According to HSE12, rhombohedral HfTi2Cr2N5 in R3m has a cell volume per atom of 10 Å³/atom.
At the PET-OMAD-S (machine-learned potential) level, Rb2SrSn2S4 in C2/m (+2% biaxial strain in the (001) plane) shows a cell volume per atom of 30 Å³/atom.